{"formula": "D019 Co3W", "case": "iridium substituting for tungsten, 1 in 6", "xc": "DFT (r2SCAN)", "remark": "doubtful: it includes the strain energy of another functional's geometry", "substitution energy [eV]": 0.31}
{"formula": "keithconnite (Pd20Te7)", "case": "bismuth substituting for palladium (site 3 of 4), 1 in 20", "xc": "hybrid DFT (HSE06)", "substitution energy [eV]": 1.00}
{"formula": "trigonal Pb2K2AsSb", "sg": "#156", "case": "selenium substituting for antimony, 1 in 4", "xc": "optB88-vdW", "remark": "doubtful", "substitution energy [eV]": -0.70}
{"formula": "Na2H4BO4Cl", "sg": "P4/nmm", "case": "F substituting for Cl, 1 in 4", "xc": "r2SCAN-L", "remark": "doubtful: it includes the strain energy of another functional's geometry", "substitution energy [eV]": -1.22}
{"formula": "trigonal RuTa2", "sg": "#164", "case": "gold substituting for ruthenium, 1 in 12", "xc": "DFT (r2SCAN)", "substitution energy [eV]": 1.90}
{"formula": "cubic CoThSb", "sg": "#216", "case": "rhodium substituting for cobalt, 1 in 8", "xc": "DFT (PBEsol)", "substitution energy [eV]": -0.83}
{"formula": "hexagonal Sc2KRbS4", "sg": "#187", "case": "lutetium substituting for scandium, 1 in 8", "xc": "hybrid DFT (HSE06)", "remark": "doubtful: it includes the strain energy of another functional's geometry", "substitution energy [eV]": -0.28}
{"formula": "trigonal WTaSSe3", "sg": "#156", "case": "gallium substituting for tungsten (next to 6 Se), 1 in 6", "xc": "HSE06+D3(BJ)", "substitution energy [eV]": 3.97}